Calculated properties

When a V_Si defect in the near-interface region of SiO₂-on-Si₀.₇₅Ge₀.₂₅(001) with Si₀.₇₅Ge₀.₂₅ pseudomorphically strained to Si (4.8 Å deep in Si₀.₇₅Ge₀.₂₅ from interface 2, site coordinated by 1 Ge and 3 Si) is calculated with TASK (remark: one site in one model; shallow levels aren't counted; a nearby site is lower; a lower state of another sort isn't counted; includes a wider rearrangement of the stack), the lowest-energy charge state with the Fermi level at the Si₀.₇₅Ge₀.₂₅ valence band edge is 0.00 e and the stable defect charge state at EF = EC of Si₀.₇₅Ge₀.₂₅ is -2 e.